Computed values

Within PBEsol, Pb5SeTe4 [C2/m] (remark: doubtful) is found to have an electron effective mass of 0.12 m_e. Within WC, NbAu3Se3Te [R3m] is found to have an electron effective mass of 0.24 m_e.